Calculated properties

PBEsol at r²SCAN's lattice predicts that Mn on Ga's site next to interstitial Be in wurtzite GaN (P63mc) (charge +2, Cs symmetry, local vibrational mode: the 3rd highest of 7, mostly of atoms other than the defect's Be, in a phonon gap) (remark: its lab check passed, but had no case like this) has a harmonic wavenumber of 495 cm-1.
DFT-PBEsol predicts that the band of the O-H stretch of hydrogen-bonded OH bonded to Ga and In (the lower in wavenumber of 2 such; one mode per cell) at the reacting site before the step O-H* + O-WF5* → (O)2WF4* + HF (earlier: WF6 binds at O-H and loses F as HF) on a-InGaZnO4 (6.9 OH/nm²) (in-plane cell area of 1.2 nm²) (remark: such values missed their lab check in r2SCAN+rVV10; one small patch, and a learned potential made the glass) has a harmonic wavenumber of 2998 cm-1.
r²SCAN+rVV10 predicts that a gain peak (mostly the umbrella of CH3 bonded to Si) in the infrared difference spectrum (after less before, reacting groups only, field normal to the surface, 20 cm-1 line width) of the step O-H* + SiMe3(OMe) → O-SiMe2(OMe)* + CH4 on α-cristobalite SiO2(101) with a single-silanol density of 4.9 nm⁻² (in-plane cell area of 1.6 nm²) (remark: such values missed their lab check in r2SCAN+rVV10; the product may have lower forms) has a harmonic wavenumber of 1282 cm-1.
DFT-r2SCAN gives the P_C–Mg_Si center in 4H-silicon carbide (No. 186) (4H polytype, charge 0, Cs but nearly C3v symmetry, local vibrational mode: the 2nd highest of 4, in a phonon gap) (remark: its lab check passed, but had no case like this) a harmonic wavenumber of 719 cm-1 and a harmonic wavenumber (²⁶Mg in place of ²⁴Mg at the defect's Mg) of 716 cm-1.
HSE06 at r²SCAN's lattice predicts that P_Te in zinc telluride (ZnTe) (charge -1, Td symmetry, local vibrational mode: the highest of 2, 3-fold degenerate) has a harmonic wavenumber (64-site cell, one k-point) of 344 cm-1.
r²SCAN+rVV10 predicts that a gain peak (mostly the O-H stretch of hydrogen-bonded OH bonded to two Al; the higher in wavenumber of 2 such) in the infrared difference spectrum (after less before, reacting groups only, field normal to the surface, 20 cm-1 line width) of the step O-SiMe3* + ZnEt2 → O-ZnEt* + SiMe3Et (earlier: SiMe3(NMe2) binds at O-H and loses NMe2 as HNMe2) on hydroxylated α-Al2O3(0001), with 15.3 bridging OH per nm² (1.4 nm² cell) (remark: such values missed their lab check in r2SCAN+rVV10; the product may have lower forms) has a harmonic wavenumber of 3751 cm-1.
DFT-PBEsol gives the band of the C-C stretch of CH bonded to two C and Ru (mixed with the bend of CH bonded to two C and Ru; the higher in wavenumber of 2 such; 4 modes per cell) at the reacting site after the step RuCp2 → C10H9Ru* + H* (RuCp2 dissociates at a C-H bond of a ring) on Ir(111), with a quarter layer of O in fcc hollows (2×2) (in-plane cell area of 1.0 nm²) (remark: such values missed their lab check in r2SCAN+rVV10; the product may have lower forms) a harmonic wavenumber (intensity-weighted mean) of 1353 cm-1.
r²SCAN+rVV10 gives the band of the scissor of NH2 bonded to Si (7 modes per cell) at the reacting site before the step N-H* + HfI4 → N-HfI3* + HI on β-Si3N4(0001) (NH2: 6.0 nm⁻², NH: 6.0 nm⁻²) (in-plane cell area of 1.5 nm²) (remark: such values missed their lab check in r2SCAN+rVV10) a harmonic wavenumber (intensity-weighted mean) of 1536 cm-1 and a harmonic wavenumber with D in place of H of 1155 cm-1.
r²SCAN+rVV10 gives the band of the bend of SiH bonded to three Si (4 modes per cell) beside the reacting site before the step SiHCl3(g) → SiHCl2* + Cl* (at two bonded surface atoms (bare Ge and bare Ge)) on otherwise H-terminated Si(110) (in-plane cell area of 1.3 nm²) a harmonic wavenumber (intensity-weighted mean) of 623 cm-1 and a harmonic wavenumber with D in place of H of 465 cm-1.
DFT-PBEsol gives the band of the up-and-down vibration of H bonded to three Ru (2 modes per cell) at the reacting site after the step SiH2Cl* → SiH2* + Cl* (earlier: SiH2Cl2 dissociates at its bond to Cl) on clean Ru(0001) surface (in-plane cell area of 1.0 nm²) (remark: such values missed their lab check in r2SCAN+rVV10; two H had left the Si atom beforehand, which the equation doesn't show; the product may have lower forms) a harmonic wavenumber (intensity-weighted mean) of 1168 cm-1.
PBEsol at r²SCAN's lattice predicts that the F_O–Al_La center in A-type lanthanum(III) oxide (charge +1, at a 6-fold site of O, Cs symmetry, local vibrational mode: the highest of 4, mainly a stretch of O-Al) (remark: its lab check passed, but had no case like this) has a harmonic wavenumber (70-site cell, one k-point) of 652 cm-1.
RPBE at r²SCAN's lattice predicts that the H_i–Zr_Hf center in ferroelectric orthorhombic hafnium dioxide (charge +1, C1 symmetry, local vibrational mode: the 3rd highest of 3, a bend or wag of H across its bond to O) (remark: may lie within the host's longitudinal optical band) has a harmonic wavenumber of 796 cm-1.
RPBE at r²SCAN's lattice predicts that the V_As–Si_As center in gallium(III) arsenide (GaAs) (charge +2, Cs symmetry, local vibrational mode: the 3rd highest of 3, mainly a stretch of Ga-Si) has a harmonic wavenumber (64-site cell, one k-point) of 347 cm-1.
RPBE at r²SCAN's lattice predicts that the Ti_Hf–Al_Si center in zircon-type hafnium orthosilicate (charge -1, Cs symmetry, local vibrational mode: the highest of 2, in a phonon gap) (remark: its lab check passed, but had no case like this) has a harmonic wavenumber of 831 cm-1.
r²SCAN+rVV10 predicts that the band of the Sn-O stretch of O bonded to Hf and two Sn (mixed with the skeletal bend at Hf bonded to three Cl and three O; skeletal bend at Sn bonded to six O; one mode per cell) at the reacting site after the step HfCl4 → HfCl3* + Cl* on clean SnO2(110) (rutile) (in-plane cell area of 1.3 nm²) (remark: such values missed their lab check in r2SCAN+rVV10; the product may have lower forms; less sure, as it couples to atoms that were held) has a harmonic wavenumber of 480 cm-1.
HSE06 at r²SCAN's lattice gives the V_Zn–N_O center in zinc(II) oxide (ZnO) (charge -2, Cs symmetry, local vibrational mode: the 3rd highest of 3, in a phonon gap) (remark: its lab check passed, but had no case like this) a harmonic wavenumber of 318 cm-1.